Calculated properties

Q: What does r²SCAN+rVV10 give for a wurtzite-phase Al$_{0.67}$Sc$_{0.33}$N(0001) layer between two molybdenum (110) contacts held at the same potential (8 cation planes thick, ordered alloy with zigzag chains of the rarer cation, bcc Mo strained to fit the film, single domain, with Ti in place of the metal of the electrode's first plane at its top interface, polarized toward the top interface, at the interface that the polarization points away from) (remark: not checked against measurements; an interface reacted)?
A: The areal density of contacts between nitrogen in the film and molybdenum in the electrode is 19.3 per nm², the closest N(film)···Mo(electrode) contact is 2.07 Å, the mean contact distance d(N_film–Mo_electrode) is 2.33 Å, the areal density of contacts between aluminum in the film and molybdenum in the electrode is 14.5 per nm², the closest Al(film)···Mo(electrode) contact is 2.66 Å and the mean contact distance d(Al_film–Mo_electrode) is 2.95 Å.